Calculated properties

HSE06 + spin-orbit coupling run on RbBO2 [R-3c], conduction electrons finished: Seebeck coefficient at 900 K and a carrier concentration of 1e+18 cm⁻³ = -556 μV/K, Seebeck coefficient at 900 K and a carrier concentration of 1e+19 cm⁻³ = -359 μV/K, Seebeck coefficient at 900 K and a carrier concentration of 1e+20 cm⁻³ = -173 μV/K
r2SCAN meta-GGA run on Sc2SiO5 [I4_1/amd] finished: vibrational contribution to the free energy at 50 K = 80 meV/atom, vibrational contribution to the free energy at 100 K = 80 meV/atom, vibrational contribution to the free energy at 200 K = 73 meV/atom, vibrational contribution to the free energy at 298 K = 60 meV/atom, vibrational contribution to the free energy at 600 K = -13 meV/atom, vibrational contribution to the free energy at 1000 K = -164 meV/atom